Calculated properties

[G₀W₀@r2SCAN + r2SCAN relaxation energies] α-Si3N4, P_Si, Wyckoff position 6c, coordinated by 4 N at an average distance of 1.73 Å (remark: the host's gap may be too narrow; not converged with the cell's size; not checked against measurements): transition level (+/−) above Ev = 4.63 eV
[DD-RSH-CAM] ζ-Nb2O5, W_Nb (remark: spin-orbit coupling matters here, and is left out; less sure for a partly filled d or f shell; a lower state may be missing): donor level (+/0) above Ev = 4.07 eV, donor level (+/0) below Ec = 0.89 eV, acceptor level (0/−) above Ev = 4.56 eV, acceptor level (0/−) below Ec = 0.41 eV
[DFT-r2SCAN] HfO2 (space group Pca21), Zr on Hf's site, in its lowest form at each charge (remark: not checked against measurements): acceptor level (0/−) above Ev = 4.81 eV, pressure coefficient of the (0/-1) charge transition level with respect to the valence band edge = 18 meV/GPa, d[EC − ε(0/-1)]/dP = -7 meV/GPa
[DFT-r2SCAN] β-Ga2O3 (space group C2/m), Pb_Ga, ground-state configuration in each charge state (remark: not checked against measurements): transition level (+/−) above Ev = 2.49 eV, pressure coefficient of the (+1/-1) charge transition level with respect to the valence band edge = 28 meV/GPa, d[EC − ε(+1/-1)]/dP = 17 meV/GPa
[r2SCAN+rVV10 with HSE06 band edges] 2H-WS2 (space group P63/mmc), Sn on S's site: acceptor level (0/−) above Ev = 0.67 eV, acceptor level (0/−) below Ec = 0.91 eV, double acceptor level (−/2−) above Ev = 1.13 eV, double acceptor level (−/2−) below Ec = 0.45 eV
[r2SCAN with HSE06 band edges] tetragonal ZrO2, Zn_Zr (remark: the host's gap may be too narrow; the carriers probably lie mostly on the host's atoms): transition level (3+/0) above Ev = 0.95 eV, transition level (3+/0) below Ec = 4.76 eV, transition level (0/2−) above Ev = 1.50 eV, transition level (0/2−) below Ec = 4.21 eV
[DFT-HSE06] rhombohedral MoS2, Ta_i (remark: a lower state may be missing; spin-orbit coupling matters here, and is left out; a less sure level; may be too deep; less sure for a partly filled d or f shell; this method missed its lab check): donor level (+/0) above Ev = 1.18 eV, donor level (+/0) below Ec = 0.16 eV
[dielectric-dependent range-separated hybrid r2SCAN] interstitial Se inside the layer in free-standing monolayer MoSSe (Janus 2H) (remark: the same atoms are lower as another defect; such values missed their lab check): double donor level (2+/+) above Ev = 0.27 eV, double donor level (2+/+) below Ec = 2.33 eV, ε(+2/+1) − E_vac = -6.07 eV, donor level (+/0) above Ev = 0.81 eV, donor level (+/0) below Ec = 1.79 eV, ε(+1/0) − E_vac = -5.53 eV
[r2SCAN with HSE06 band edges] zinc-blende GeSi (space group F-43m), Se on Ge's site: double donor level (2+/+) above Ev = 0.34 eV, double donor level (2+/+) below Ec = 0.75 eV, donor level (+/0) above Ev = 0.76 eV, donor level (+/0) below Ec = 0.33 eV
[DFT-HSE06] bixbyite In2O3 (space group Ia-3), Rh on In's site, in its lowest form at each charge (remark: not checked against measurements): donor level (+/0) above Ev = 1.39 eV, pressure coefficient of the (+1/0) charge transition level with respect to the valence band edge = 0 meV/GPa, d[EC − ε(+1/0)]/dP = 37 meV/GPa
[HSE06 on r2SCAN geometries] interstitial Ga in a-SiCN:H with 21 at.% H, mean over the most stable site of each cell (remark: not checked against measurements; the glass is a bond-switching model; the guest binds to a flaw of the glass in some cells): transition level (3+/+) above Ev = 0.82 eV, donor level (+/0) above Ev = 2.14 eV
[DFT-HSE06] wurtzite BeO (space group P6_3mc), Ru_Be (remark: less sure for a partly filled d or f shell; the host's gap may be too narrow): double donor level (2+/+) above Ev = 2.38 eV, double donor level (2+/+) below Ec = 7.18 eV, donor level (+/0) above Ev = 3.77 eV, donor level (+/0) below Ec = 5.79 eV, acceptor level (0/−) above Ev = 5.58 eV, acceptor level (0/−) below Ec = 3.99 eV
[G₀W₀@r2SCAN + r2SCAN relaxation energies] HfZrO4 (space group Cmmm), Zn on Zr's site (remark: the host's gap may be too narrow; the carriers probably lie mostly on the host's atoms; a doubtful quasiparticle; not converged with the cell's size; not checked against measurements): triple donor level (3+/2+) above Ev = 0.20 eV
[r2SCAN+rVV10 with spin–orbit coupling] vacancy of Sn in unsupported monolayer SnS in the puckered phase (remark: such values missed their lab check): transition level (0/2−) above Ev = 0.83 eV, transition level (0/2−) below Ec = 0.96 eV, ε(0/-2) − E_vac = -4.13 eV
[DFT-HSE06] α-quartz SiO2, Re_Si, total spin moment of 1 μB in the 0 charge state and 2 μB in the -1 charge state, with a metastable structure in the -1 charge state: acceptor level (0/−) above Ev = 5.84 eV, acceptor level (0/−) below Ec = 1.98 eV
[DD-RSH-CAM] CuAu-I GaAlAs2, F_As, ordered alloy: transition level (2+/0) above Ev = 0.70 eV, transition level (2+/0) below Ec = 1.33 eV, transition level (0/2−) above Ev = 1.60 eV, transition level (0/2−) below Ec = 0.44 eV
[DD-RSH-CAM] ferroelectric LiNbO3 (space group R3c), interstitial Al (remark: a lower state may be missing; the guest may have taken a host atom's site; this method missed its lab check): triple donor level (3+/2+) above Ev = 5.01 eV, triple donor level (3+/2+) below Ec = 1.28 eV, double donor level (2+/+) above Ev = 5.80 eV, double donor level (2+/+) below Ec = 0.49 eV
[r2SCAN+rVV10] intralayer Li interstitial in free-standing monolayer 2H-WSe2 (remark: the same atoms are lower as another defect; such values missed their lab check): acceptor level (0/−) above Ev = 1.32 eV, acceptor level (0/−) below Ec = 0.39 eV, ε(0/-1) − E_vac = -4.03 eV, double acceptor level (−/2−) above Ev = 2.19 eV, double acceptor level (−/2−) below Ec = -0.49 eV, ε(-1/-2) − E_vac = -3.15 eV
[DD-PBE0 on r2SCAN geometries] interstitial Na in organosilicate glass (SiCOH), CH3/Si = 1/3, mean over the most stable site of each cell (remark: not checked against measurements; the glass is a bond-switching model): donor level (+/0) above Ev = 8.16 eV
[r2SCAN with HSE06 band edges] zinc-blende AlAs (space group F-43m), Ta_i (remark: a lower state may be missing; spin-orbit coupling matters here, and is left out; less sure for a partly filled d or f shell): double donor level (2+/+) above Ev = 1.12 eV, double donor level (2+/+) below Ec = 0.96 eV, donor level (+/0) above Ev = 1.61 eV, donor level (+/0) below Ec = 0.48 eV
[DFT-HSE06] diamond cubic Si, Hf_i, ground-state configuration in each charge state (remark: the spin is unsure): double donor level (2+/+) above Ev = 0.34 eV, pressure coefficient of the (+2/+1) charge transition level with respect to the valence band edge = -15 meV/GPa, d[EC − ε(+2/+1)]/dP = -3 meV/GPa; vs experiment: Si (Fd-3m): defect level above the valence band = 0.32 eV (single crystal, for Hf, double donor, interstitial, DLTS)
[DD-RSH-CAM + a hydrogenic model with r2SCAN's band mass] w-InN, C_In (remark: an unsure finite-size correction; this method missed its lab check): donor level (+/0) above Ev = 0.68 eV, donor level (+/0) below Ec = 0.00 eV
[DD-RSH-CAM] B4C (space group Cm), Al_i (remark: a lower state may be missing; a charge may not be stable; this method missed its lab check): triple acceptor level (2−/3−) above Ev = 4.00 eV, triple acceptor level (2−/3−) below Ec = 0.01 eV
[DFT-HSE06] trigonal Te, F_Te (remark: an unsure finite-size correction; spin-orbit coupling matters here, and is left out; a charge may not be stable; this method missed its lab check): donor level (+/0) above Ev = 0.22 eV, donor level (+/0) below Ec = 0.51 eV, acceptor level (0/−) above Ev = 0.25 eV, acceptor level (0/−) below Ec = 0.47 eV
[DD-r2SCAN] InGaZnO4 (space group P2/m), N_O, cation-ordered phase, lowest-total-energy configuration at each defect charge (remark: not checked against measurements): acceptor level (0/−) above Ev = 2.84 eV, pressure coefficient of the (0/-1) charge transition level with respect to the valence band edge = -8 meV/GPa, d[EC − ε(0/-1)]/dP = 31 meV/GPa
[rev-vdW-DF2] Ag_In in free-standing monolayer InSe (remark: such values missed their lab check): double donor level (2+/+) above Ev = -0.78 eV, double donor level (2+/+) below Ec = 2.24 eV, ε(+2/+1) − E_vac = -6.94 eV, donor level (+/0) above Ev = -0.20 eV, donor level (+/0) below Ec = 1.66 eV, ε(+1/0) − E_vac = -6.36 eV
[G₀W₀@r2SCAN + r2SCAN relaxation energies] cubic Y2O3 (space group Ia-3), interstitial N (remark: a lower state may be missing; the host's gap may be too narrow; not converged with the cell's size; not checked against measurements): triple donor level (3+/2+) above Ev = 0.74 eV, acceptor level (0/−) above Ev = 3.25 eV
[r2SCAN+rVV10 with HSE06 band edges + a hydrogenic model with r2SCAN's band mass] wurtzite CdSe (space group P6_3mc), In_Cd (remark: spin-orbit coupling matters here, and is left out; this method missed its lab check): donor level (+/0) above Ev = 1.57 eV, donor level (+/0) below Ec = 0.02 eV
[r2SCAN+rVV10 with HSE06 band edges] h-BN, Ru_B (remark: less sure for a partly filled d or f shell; a charge may not be stable; an unsure finite-size correction; the host's gap may be too narrow): double donor level (2+/+) above Ev = 0.12 eV, double donor level (2+/+) below Ec = 5.39 eV, triple acceptor level (2−/3−) above Ev = 5.44 eV, triple acceptor level (2−/3−) below Ec = 0.07 eV
[DFT-r2SCAN] CuAu-I ordered InGaAs2 (space group P-4m2), vacancy of As next to a vacancy of Ga, an ordered alloy, in its lowest form at each charge (remark: not checked against measurements): transition level (0/2−) above Ev = 0.16 eV, pressure coefficient of the (0/-2) charge transition level with respect to the valence band edge = -94 meV/GPa, d[EC − ε(0/-2)]/dP = 190 meV/GPa
[r2SCAN+rVV10 with spin–orbit coupling] vanadium on Mo's site beside a vacancy of Te in free-standing monolayer 2H-MoTe2 (remark: such values missed their lab check): donor level (+/0) above Ev = -0.14 eV, donor level (+/0) below Ec = 1.17 eV, ε(+1/0) − E_vac = -5.08 eV, acceptor level (0/−) above Ev = 0.40 eV, acceptor level (0/−) below Ec = 0.63 eV, ε(0/-1) − E_vac = -4.54 eV
[DFT-r2SCAN] 2H-AlN, V_N–Zn_Al, ground-state configuration in each charge state (remark: not checked against measurements): double donor level (2+/+) above Ev = 0.76 eV, pressure coefficient of the (+2/+1) charge transition level with respect to the valence band edge = -30 meV/GPa, d[EC − ε(+2/+1)]/dP = 72 meV/GPa